Calculated properties

tetragonal Cu2CdTiS4(100) slab (space group I-42m), film thickness 8.2 Å by r²SCAN -> ionization potential (IP) 6.28 eV
orthorhombic Zn2SiO4 (zinc orthosilicate) (space group Pbam), (010) surface, film thickness 4.7 Å by LDA -> ionization potential (IP) 5.21 eV
monoclinic AlGaO3(100) slab (space group C2/m), film thickness 5.2 Å by HSE06@PBE -> ionization potential (IP) 8.05 eV
cubic MgO (magnesium monoxide) (space group Fm-3m), (001) surface, film thickness 10.5 Å by PBEsol -> ionization potential (IP) 5.27 eV; vs experiment: MgO (Fm-3m): ionisation energy 9.1 eV (UPS)
wurtzite silver monobromide(11-20) slab, film thickness 17.4 Å by r²SCAN -> ionization potential (IP) 6.36 eV; vs experiment: AgBr (Fm-3m): ionisation energy 6 eV (photoemission threshold)
scheelite hafnium germanate(001) slab, film thickness 8.0 Å by PBEsol -> ionization potential (IP) 7.38 eV
gamma-P3N5 (space group Imm2), (100) surface, 5.2 Å film by HSE06 -> ionization potential (IP) 6.35 eV
monoclinic W3S4Se2 (space group Cm), two-dimensional (2D) nanosheet, 1 monolayer by PBE+D3(BJ) (remark: doubtful) -> ionization potential (IP) 5.20 eV
orthorhombic TaNbAsP(010) slab (space group Imm2), film thickness 3.4 Å by PBE -> ionization potential (IP) 4.85 eV
monoclinic Al4PAsSb2(010) slab (space group Cm), film thickness 10.4 Å by HSE06 -> ionization potential (IP) 5.40 eV
alpha-cristobalite GeO2 (space group P41212), (001) surface, 5.5 Å film by PBE+D3(BJ) -> ionization potential (IP) 7.82 eV
hexagonal InScS3(10-10) slab (space group P6_3/mmc), film thickness 7.2 Å by PBE -> ionization potential (IP) 6.11 eV